First-principles data

HSE06 gives the point defect Cd_In in cubic UNi4In (F-43m, #216) (1 in 4) (remark: doubtful: it includes the strain energy of another functional's geometry) a substitution energy E_sub of 0.05 eV.
SevenNet-l3i5 (machine-learned potential) gives the point defect Al_Ga in hexagonal Mo3GaSe3 (P63/m, #176) (1 in 4) a substitution energy E_sub of 0.82 eV.
PBEsol predicts that the point defect Zr_Ti in rhombohedral Hf2Nb2TiC5 (R3m, #160) (1 in 4) has a substitution energy E_sub of 0.11 eV.
HSE06 gives O substituting for C (site 1 of 2) in TaNb2C3 (C2/m) (1 in 18) (remark: doubtful) a substitution energy E_sub of -2.51 eV.
MACE-MPA-0 (machine-learned potential) predicts that the point defect Re_Hg in wurtzite-stannite Cu2HgSiS4 (1 in 4) has a substitution energy E_sub of 2.32 eV.
PBEsol gives the point defect Ag_Cu (next to 6 Pd and 2 Pt) in monoclinic PtPd5Cu6 (C2/m, #12) (1 in 18) a substitution energy E_sub of 0.55 eV.
PET-OMAD-S (machine-learned potential) predicts that the point defect Sb_Si in trigonal La3CuAl3Si2 (P31m, #157) (1 in 6) has a substitution energy E_sub of -0.33 eV.
LDA predicts that the point defect W_Ru in marcasite-type ruthenium dinitride (1 in 8) (remark: doubtful: it includes the strain energy of another functional's geometry) has a substitution energy E_sub of -0.66 eV.
PBEsol gives the point defect Ga_Hg in cubic ordered Mg0.25Hg0.75Te (P-43m, #215) (1 in 12) (remark: doubtful) a substitution energy E_sub of -0.09 eV.
PET-MAD-S 1.6+D3(BJ) (machine-learned potential) gives the point defect Ge_Al (site 1 of 2) in triclinic Ga3Al2BAs6 (P1, #1) (1 in 4) a substitution energy E_sub of 1.27 eV.
PBEsol gives the point defect Sn_Si (5-fold site) in tetragonal BaPdSi3 (I4mm, #107) (1 in 15) a substitution energy E_sub of 0.03 eV.
PBEsol predicts that V substituting for Mo in γ-MoC (P-6m2) (1 in 18) has a substitution energy E_sub of 0.11 eV.
r2SCAN gives the point defect Ga_Si in tetragonal Hf3Si2 (P4/mbm, #127) (1 in 12) a substitution energy E_sub of 0.75 eV.
r2SCAN gives the point defect H_O (site 3 of 4) in orthorhombic strontium tetraborate (Pmn21, #31) (1 in 28) (remark: doubtful: the cell isn't fully relaxed) a substitution energy E_sub of 7.28 eV.
optPBE-vdW gives the point defect Mo_Zr (site 1 of 4) in orthorhombic ordered Zr0.625Ti0.375N (Cmm2, #35) (1 in 10) (remark: doubtful: it includes the strain energy of another functional's geometry) a substitution energy E_sub of 2.88 eV.
r2SCAN predicts that the point defect La_Y in CrB-type yttrium monosilicide (1 in 16) has a substitution energy E_sub of 0.53 eV.
r2SCAN gives the point defect Cr_Si in zinc orthosilicate phase II (1 in 4) (remark: doubtful) a substitution energy E_sub of 3.35 eV.
r2SCAN+rVV10 gives the point defect Br_Te (site 3 of 4) in trigonal GeBi4Te7 (P-3m1, #164) (1 in 21) a substitution energy E_sub of -0.16 eV.
PET-OMat-S (machine-learned potential) gives Hg substituting for Al in Ga5AlAs2Sb4 (Pm) (1 in 4) a substitution energy E_sub of 1.03 eV.
PET-MAD-S 1.6 (machine-learned potential) predicts that the point defect Zn_Al in trigonal Zr3Ta2AlC2 (P3m1, #156) (1 in 4) has a substitution energy E_sub of 0.68 eV.
PBEsol gives the point defect Te_P (site 4 of 4) in trigonal B3P2Sb (P3m1, #156) (1 in 16) a substitution energy E_sub of 2.69 eV.
PET-OMAD-S (machine-learned potential) predicts that the point defect Re_Mo (next to 2 V and 6 W) in orthorhombic VW5Mo6 (Immm, #71) (1 in 12) has a substitution energy E_sub of -0.12 eV.
LDA predicts that the point defect In_Sn in monoclinic Tl2Sn2S3 (C2/c, #15) (1 in 8) (remark: doubtful: it includes the strain energy of another functional's geometry) has a substitution energy E_sub of 0.46 eV.
r2SCAN+rVV10 predicts that the point defect Mn_Ru in hexagonal ruthenium triiodide (P63/mcm, #193) (1 in 6) (remark: doubtful: the cells may be in different spin or electronic states, so their differences needn't come from the stated change) has a substitution energy E_sub of -1.98 eV.
TM predicts that the point defect Hf_Nb in tetragonal ordered Ta0.75Nb0.25Mo (P4/mmm, #123) (1 in 4) (remark: doubtful: it includes the strain energy of another functional's geometry) has a substitution energy E_sub of 0.32 eV.
r2SCAN+rVV10 gives the point defect Bi_Pb (site 3 of 4) in monoclinic Pb8S6SeTe (P2/m, #10) (1 in 16) a substitution energy E_sub of 1.22 eV.
r2SCAN gives the point defect B_C (site 2 of 3) in monoclinic Zr7C3N4 (Cm, #8) (1 in 9) a substitution energy E_sub of 1.13 eV.
LDA predicts that the point defect Nb_Ti in orthorhombic Cs2TiP2 (Ibam, #72) (1 in 6) (remark: doubtful: it includes the strain energy of another functional's geometry) has a substitution energy E_sub of 0.98 eV.
PBEsol predicts that the point defect Hf_Zr in tetragonal Zr2RhPt3Si4 (P-4m2, #115) (1 in 8) has a substitution energy E_sub of 0.37 eV.
PBEsol gives the point defect P_B in orthorhombic NbPtB (Cmcm, #63) (1 in 10) a substitution energy E_sub of 0.70 eV.
PET-OMat-S (machine-learned potential) gives the point defect P_Se (site 2 of 5) in rhombohedral Zn7Se5Te2 (R3m, #160) (1 in 15) a substitution energy E_sub of 1.27 eV.
PET-OMat-S (machine-learned potential) predicts that the point defect Bi_As in rhombohedral CaIn2As2O7 (R32, #155) (1 in 6) has a substitution energy E_sub of 0.22 eV.